Calculations on CuCoSc<sub>2</sub>O<sub>5</sub> (copper cobalt scandium oxide) (P3m1, no. 156) with r2SCAN+U yield a theoretical density of 4.60 g cm⁻³ and a formation energy ΔE<sub>cp</sub> relative to the most competing phases of 117 meV/atom.
Calculations on Na<sub>8</sub>CdIn<sub>6</sub>TiS<sub>16</sub> (P2/m, no. 10) with HSE06 yield a theoretical density of 3.85 g cm⁻³ and a formation energy ΔE<sub>cp</sub> relative to the most competing phases of 25 meV/atom.
With r2SCAN+rVV10, we obtain for La<sub>2</sub>ZnZrO<sub>6</sub> (lanthanum zinc zirconium oxide) (P2<sub>1</sub>/c, no. 14) a theoretical density of 6.62 g cm⁻³ and a cohesive energy of 6.69 eV atom⁻¹.
Calculations on LiTl2CuSiTe4 (Ima2) with r2SCAN+rVV10 yield a theoretical density of 6.37 g cm⁻³, a formation energy ΔE<sub>cp</sub> relative to the most competing phases of 42 meV/atom and a cohesive energy of 3.14 eV atom⁻¹.
With r²SCAN, we obtain for MnZnCuCaSe4 (Pc) a theoretical density of 4.44 g cm⁻³, a formation energy ΔE<sub>cp</sub> relative to the most competing phases of 150 meV/atom, a cohesive energy of 3.53 eV atom⁻¹ and a total density of states (TDOS) at E<sub>F</sub> of 0.47 per eV per atom.
Calculations on CaAgTe<sub>2</sub> (calcium silver telluride) (P2<sub>1</sub>/c, no. 14) with r²SCAN yield a theoretical density of 5.94 g cm⁻³, a formation energy ΔE<sub>cp</sub> relative to the most competing phases of 110 meV/atom and a cohesive energy of 3.26 eV atom⁻¹.
With r²SCAN, we obtain for CaYCo<sub>2</sub>N<sub>2</sub> (calcium yttrium cobalt nitride) (P-4m2, no. 115) a theoretical density of 5.19 g cm⁻³, a formation energy ΔE<sub>cp</sub> relative to the most competing phases of 163 meV/atom, a cohesive energy of 5.05 eV atom⁻¹ and a total density of states (TDOS) at E<sub>F</sub> of 0.29 per eV per atom.
With r2SCAN+rVV10, we obtain for InAlSn3N4 (Pm) a theoretical density of 5.12 g cm⁻³, a formation energy ΔE<sub>cp</sub> relative to the most competing phases of 86 meV/atom, a cohesive energy of 4.33 eV atom⁻¹ and a total density of states (TDOS) at E<sub>F</sub> of 0.18 per eV per atom.
With r²SCAN, we obtain for Mn<sub>2</sub>Ni<sub>2</sub>GeSi (Pmc2<sub>1</sub>, no. 26) a theoretical density of 7.22 g cm⁻³, a formation energy ΔE<sub>cp</sub> relative to the most competing phases of 9 meV/atom, a cohesive energy of 4.47 eV atom⁻¹ and a total density of states (TDOS) at E<sub>F</sub> of 0.33 per eV per atom.
With r2SCAN+U, we obtain for KV<sub>4</sub>O<sub>10</sub> (potassium vanadium oxide) (Pma2, no. 28) a theoretical density of 3.09 g cm⁻³ and a formation energy ΔE<sub>cp</sub> relative to the most competing phases of 26 meV/atom.
Calculations on CrSi<sub>3</sub> (chromium silicide) (Fmmm, no. 69) with r²SCAN yield a theoretical density of 4.36 g cm⁻³, a formation energy ΔE<sub>cp</sub> relative to the most competing phases of 261 meV/atom, a cohesive energy of 4.31 eV atom⁻¹ and a total density of states (TDOS) at E<sub>F</sub> of 0.22 per eV per atom.
With r2SCAN+rVV10, we obtain for RhMo<sub>2</sub>Te<sub>4</sub> (rhodium molybdenum telluride) (P1, no. 1) a theoretical density of 7.61 g cm⁻³, a formation energy ΔE<sub>cp</sub> relative to the most competing phases of 33 meV/atom, a cohesive energy of 4.30 eV atom⁻¹ and a total density of states (TDOS) at E<sub>F</sub> of 0.23 per eV per atom.
Calculations on PtIrBr<sub>7</sub> (platinum iridium bromide) (C2/m, no. 12) with r2SCAN+rVV10 yield a theoretical density of 6.50 g cm⁻³, a formation energy ΔE<sub>cp</sub> relative to the most competing phases of 3 meV/atom and a cohesive energy of 3.02 eV atom⁻¹.
Calculations on CsK2Si2NH4F20 (P1) with r²SCAN yield a theoretical density of 2.46 g cm⁻³ and a cohesive energy of 3.79 eV atom⁻¹.
With r2SCAN+rVV10, we obtain for V3As2Se3 (Pm) a theoretical density of 5.79 g cm⁻³, a formation energy ΔE<sub>cp</sub> relative to the most competing phases of 40 meV/atom, a cohesive energy of 4.41 eV atom⁻¹ and a total density of states (TDOS) at E<sub>F</sub> of 0.24 per eV per atom.
Calculations on MnAl<sub>4</sub> intermetallic (Im-3m, no. 229) with r²SCAN yield a theoretical density of 3.03 g cm⁻³, a formation energy ΔE<sub>cp</sub> relative to the most competing phases of 174 meV/atom, a cohesive energy of 3.53 eV atom⁻¹ and a total density of states (TDOS) at E<sub>F</sub> of 0.28 per eV per atom. Measurements on MnAl4 (phase not stated) find a density of 3.624 g/cm³ (X-ray).
Calculations on FeNi2Au (P4/mmm) with r²SCAN yield a theoretical density of 12.09 g cm⁻³, a formation energy ΔE<sub>cp</sub> relative to the most competing phases of 111 meV/atom, a cohesive energy of 4.33 eV atom⁻¹ and a total density of states (TDOS) at E<sub>F</sub> of 0.61 per eV per atom.
With r2SCAN+rVV10, we obtain for Hf<sub>2</sub>PNS (R-3m, no. 166) a theoretical density of 8.22 g cm⁻³, a formation energy ΔE<sub>cp</sub> relative to the most competing phases of 94 meV/atom and a cohesive energy of 6.62 eV atom⁻¹.
With r2SCAN+rVV10, we obtain for Zn<sub>3</sub>Sb<sub>2</sub>P<sub>4</sub> (Pc, no. 7) a theoretical density of 4.57 g cm⁻³, a formation energy ΔE<sub>cp</sub> relative to the most competing phases of 59 meV/atom and a cohesive energy of 2.93 eV atom⁻¹.
With r2SCAN+U, we obtain for Fe<sub>3</sub>O<sub>4</sub> (ferrosoferric oxide) (P2<sub>1</sub>/m, no. 11) a theoretical density of 4.98 g cm⁻³. Experiment gives Fe3O4 (Fd-3m) a density of 5.2 g/cm³ (293 K).
With r²SCAN, we obtain for Ag<sub>3</sub>ZnO<sub>2</sub> (silver zinc oxide) (P2<sub>1</sub>/m, no. 11) a theoretical density of 7.93 g cm⁻³, a formation energy ΔE<sub>cp</sub> relative to the most competing phases of 126 meV/atom, a cohesive energy of 3.13 eV atom⁻¹ and a total density of states (TDOS) at E<sub>F</sub> of 0.11 per eV per atom.
With r²SCAN, we obtain for Cu<sub>3</sub>ZrO<sub>5</sub> (copper zirconium oxide) (P6<sub>3</sub>/mmc, no. 194) a theoretical density of 5.26 g cm⁻³, a formation energy ΔE<sub>cp</sub> relative to the most competing phases of 331 meV/atom, a cohesive energy of 4.94 eV atom⁻¹ and a total density of states (TDOS) at E<sub>F</sub> of 0.52 per eV per atom.
With r²SCAN, we obtain for Mn<sub>4</sub>Cu<sub>2</sub>Au<sub>2</sub>N (manganese copper gold nitride) (I4/mmm, no. 139) a theoretical density of 10.25 g cm⁻³, a formation energy ΔE<sub>cp</sub> relative to the most competing phases of 39 meV/atom, a cohesive energy of 3.91 eV atom⁻¹ and a total density of states (TDOS) at E<sub>F</sub> of 0.36 per eV per atom.
With r²SCAN, we obtain for FeAl (iron monoaluminide) (P2<sub>1</sub>/m, no. 11) a theoretical density of 5.41 g cm⁻³, a formation energy ΔE<sub>cp</sub> relative to the most competing phases of 24 meV/atom, a cohesive energy of 4.35 eV atom⁻¹ and a total density of states (TDOS) at E<sub>F</sub> of 0.53 per eV per atom. Experimentally, FeAl (Pm-3m) has a density of 5.56 g/cm³.
Calculations on Sr<sub>3</sub>RhO<sub>5</sub> (strontium rhodium oxide) (P4/mbm, no. 127) with r²SCAN yield a theoretical density of 5.64 g cm⁻³, a formation energy ΔE<sub>cp</sub> relative to the most competing phases of 22 meV/atom, a cohesive energy of 5.16 eV atom⁻¹ and a total density of states (TDOS) at E<sub>F</sub> of 0.31 per eV per atom.
Calculations on LaCo<sub>2</sub>Ir<sub>2</sub>B<sub>4</sub> (lanthanum cobalt iridium boride) (P-4, no. 81) with r²SCAN yield a theoretical density of 10.60 g cm⁻³, a formation energy ΔE<sub>cp</sub> relative to the most competing phases of 90 meV/atom, a cohesive energy of 6.33 eV atom⁻¹ and a total density of states (TDOS) at E<sub>F</sub> of 0.26 per eV per atom.
Calculations on ZnAl<sub>2</sub>S<sub>4</sub> (zinc aluminum sulfide) (Cc, no. 9) with r²SCAN yield a theoretical density of 2.30 g cm⁻³ and a cohesive energy of 3.98 eV atom⁻¹. In experiments on ZnAl2S4 (P63mc), the density is 2.6 g/cm³.
With r²SCAN, we obtain for YVSi (yttrium vanadium silicide) (P4/nmm, no. 129) a theoretical density of 4.89 g cm⁻³, a formation energy ΔE<sub>cp</sub> relative to the most competing phases of 42 meV/atom, a cohesive energy of 5.12 eV atom⁻¹ and a total density of states (TDOS) at E<sub>F</sub> of 0.41 per eV per atom.
Calculations on SrMo<sub>2</sub>O<sub>4</sub> (strontium molybdenum oxide) (P4/mmm, no. 123) (no spin) with r²SCAN yield a theoretical density of 6.67 g cm⁻³, a cohesive energy of 5.78 eV atom⁻¹ and a total density of states (TDOS) at E<sub>F</sub> of 0.521 per eV per atom.
Calculations on Sc<sub>3</sub>C<sub>4</sub> (scandium carbide) (P4/mmm, no. 123) with r²SCAN yield a theoretical density of 3.60 g cm⁻³, a cohesive energy of 6.63 eV atom⁻¹ and a total density of states (TDOS) at E<sub>F</sub> of 0.273 per eV per atom.
With PBEsol, we obtain for V<sub>9</sub>Cr<sub>3</sub>Ni<sub>4</sub> intermetallic (P-42m, no. 111) a theoretical density of 7.37 g cm⁻³, a formation energy ΔE<sub>cp</sub> relative to the most competing phases of 55 meV/atom and a total density of states (TDOS) at E<sub>F</sub> of 1.48 per eV per atom.
Calculations on Na2Cu3O4 (Pnma) with r2SCANh yield a theoretical density of 4.81 g cm⁻³ and a formation energy ΔE<sub>cp</sub> relative to the most competing phases of 21 meV/atom.